- conversion of surface-bound CH$_3$CH$_2$OH to surface-bound CH$_3$CH$_2$O and one H adatom on Ru(0001) with acac preadsorbed at an areal density of 2.5 nm⁻², 1.59 nm² cell, acac: acetylacetonate: r²SCAN+rVV10//rev-vdW-DF2 (remark: the same calculation in rev-vdW-DF2 missed its lab check on clean surfaces' barriers; the barrier may be too high, as the path starts above the reactants' lowest state; any barrier to entering the layer is left out) E$_a$,app (from the gas-phase reactant) -0.07 eV
- α-cristobalite SiO2(101) with 4.9 single silanols per nm², band of the O-H stretch of hydrogen-bonded OH bonded to Si (one mode per cell) at the reacting site before the step O-Hf(OMe)3* + H2S → O-Hf(OMe)2(SH)* + MeOH (earlier: Hf(OMe)4 monomer binds at O-H and loses OMe as MeOH), 1.6 nm² cell: DFT-PBEsol mean length of the bonds involved in the stretch 0.996 Å
- zinc blende gallium monoarsenide, copper-gallium pair (Cu$_{\mathrm{Ga}}$–Ga$_{\mathrm{As}}$), ground-state configuration in each charge state: HSEsol V$_{rel}$ (q = -1, E$_F$ = VBM) -1.7 Å³, relaxation volume ΔV$_{rel}$ of the -1 charge state, Fermi energy at the conduction band edge -19.3 Å³, min. slope of formation energy vs. (001) biaxial tensile strain across orientational variants of the defect, q = -1, E$_F$ = VBM -16 meV/%, (dE_f/dε_∥)_max over orientations, (001) biaxial strain, tension positive, q = -1, E$_F$ = E$_{VBM}$ 22 meV/%, strain sensitivity of the defect formation energy under [110] uniaxial tensile stress, signed minimum over orientations (q = -1, Fermi level at VBM) -70 meV/%, formation energy change per unit tensile strain under [110] uniaxial stress, highest value over orientations, q = -1, E$_F$ at the valence band maximum 54 meV/%
- Ga diffusion along the coincidence interface between Cu (111) and the (0001) face of β-Si$_3$N$_4$, surface cell ratio 9:1, misorientation 0°, ε1 = -0.3% and ε2 = -0.3% in Si$_3$N$_4$: RPBE (remark: the same calculation in r2SCAN missed its lab check; an idealized interface) energy change on segregation from the lowest-energy site in bulk Cu (negative if energetically favourable) -0.15 eV
- niobium disilicide [P6$_2$22, #180], tungsten atom occupying a silicon lattice site (W$_{\mathrm{Si}}$), rich limits from the elemental reference phases or the onset of spontaneous vacancy formation, neglecting secondary compound phases: RPBE on r²SCAN geometries (remark: not checked against measurements) defect formation energy of dissolved W, Nb-rich chemical potentials, bulk W reference 1.78 eV, defect formation energy of dissolved W, Si-rich chemical potentials, bulk W reference 2.57 eV
- pristine (111) facet of bixbyite-phase In$_2$O$_3$, etch step *InCl + HCl(g) → *InCl-Cl + H (on 1 O) (HCl splitting its H-Cl bond; once the site has reacted with 1 HCl), simulation box with 1.78 nm² in-plane area: HSE06-D3(BJ)//r²SCAN+rVV10 calculated electronic band gap of the thin slab prior to the step, with surface states included 2.38 eV, slab HOMO energy vs. vacuum before the reaction step -7.20 eV, lowest unoccupied level of the slab relative to the vacuum level before reaction -4.82 eV
- β-ZrF4(100), reaction Zr(OiPr)3* + F* + iPrOH(g) → Zr(OiPr)4* + HF(g) at a top Zr atom (originally bonded to 6 F), 1.54 nm² cell: ωB97M-V//r²SCAN+rVV10 (remark: not checked against measurements; a state may be metastable) ΔE$_{uptake}$ of the ligand 0.36 eV
- wurtzite Al$_{0.86}$B$_{0.14}$N(0001) film sandwiched between two Rh(111) electrodes under short-circuit boundary conditions, 8 cation layers thick, ordered alloy with minority cations in zigzag chains, fcc Rh strained to match the film, abrupt interfaces, single domain: r²SCAN+rVV10 (remark: not checked against measurements) mid-film out-of-plane polarization as a fraction of the bulk value 98 %
- bare (111)-oriented rhodium surface, surface Rh atom (bonded to 9 Rh, and to C of the adsorbate; 0.1 Å above the adsorbate-free surface's top heavy atom; one of 2 alike) beside intact adsorbed CpH, 1.01 nm⁻² coverage: r²SCAN on r²SCAN+rVV10 geometries ground-state q$_{Bader}$(Rh) 0.04 e, Bader charge on Rh in the core-hole state, including the charge of the hole -0.08 e, peak-to-peak variation of the initial-state rhodium 3d5/2 shift among like atoms 0.07 eV
- a-GeS$_2$, reaction S-S + HBr → S-Br + H-S of one molecule with one S-S bond, at one 2.05 Å bond picked for a low transition state, with the attacked S bonded to 1 S and 1 Ge, and the leaving S to 1 S and 1 Ge at an angle of 101° to the bond, in the product: r²SCAN+rVV10 (remark: a learned potential made the glass) Bader effective charge of the S being attacked -0.27 e, Bader effective charge of the departing S atom -0.30 e, AIM charge on the bromine atom from the reactant molecule -0.09 e, QTAIM charge of the transferred H atom 0.01 e
- the reaction AlH(CH3)2* → AlH(CH3)* + CH3* on Al/Ni-terminated NiAl(110) precovered with 2.4 acac per nm², 1.64 nm² cell, acac: acetylacetonate: harmonic transition-state theory on RPBE//rev-vdW-DF2 (remark: an adsorbed state may be short-lived) log10 k$_{fwd}$ (s⁻¹) at 200 °C 6.9, log10 k$_{fwd}$ (s⁻¹) at 300 °C 7.9, log10 k$_{fwd}$ (s⁻¹) at 400 °C 8.5
- Ni$_2$Al$_3$ [P-3m1, #164], bound S–vacancy pair, with the vacancy on the Ni site,, S coordinated by 7 Al: DFT-r2SCAN smallest ħω of the three localized S modes in a rigid host lattice 25 meV, second-lowest of the three local vibrational mode energies of S (host atoms fixed) 25 meV, highest vibrational mode energy ħω of S (host atoms fixed) 44 meV
- luzonite-type Ga$_{0.75}$Al$_{0.25}$As, boron atom occupying an arsenic lattice site (B$_{\mathrm{As}}$), atomically ordered alloy: r²SCAN with HSE06 band edges (−/2−) level relative to the valence band maximum 0.35 eV, (−/2−) level's depth below the conduction band minimum 1.32 eV
- vanadium aluminium carbide [P6$_3$/mmc, #194], iron atom occupying a carbon lattice site (Fe$_{\mathrm{C}}$): RPBE on r²SCAN geometries (remark: not checked against measurements) Fe impurity formation energy, referenced to bulk Fe and diamond 4.42 eV
- gaseous RuH(hfac)(CO)2, name: dicarbonyl(hexafluoroacetylacetonato)hydridoruthenium: binary-encounter-Bethe (BEB) theory on Hartree-Fock orbitals with an ωB97M-V threshold (remark: not checked against measurements) total cross section for ionization by electron impact at 70 eV 23.0 Å², total cross section for ionization by electron impact at 100 eV 24.4 Å², total cross section for ionization by electron impact at 200 eV 21.9 Å², total cross section for ionization by electron impact at 500 eV 14.2 Å², total cross section for ionization by electron impact at 1000 eV 8.98 Å²
- ordered In$_{0.25}$Al$_{0.75}$As [P-43m, #215], silicon atom occupying an arsenic lattice site (Si$_{\mathrm{As}}$), atomically ordered alloy: DFT-r2SCAN (remark: this charge state isn't settled) d$_{NN}$(Si–Al) at q = 0 2.44 Å, off-center displacement of Si (charge state 0) 0.06 Å